## Cd4Zn2S3Se3 (P-3m1)
MACE-MPA-0 (machine-learned potential) results
remark: without LO-TO splitting
highest Γ-point phonon frequency: 243 1/cm